{"compound": "WAs2", "space_group": "C2/m", "system": "+2% uniaxial strain along [010]", "method": "GGA-PBEsol", "density of states within about 0.2 eV of the Fermi level [states/eV per atom]": 0.397, "energy relative to the unstrained cell [meV/atom]": 4.155, "uniaxial stress, positive in tension [GPa]": 3.774}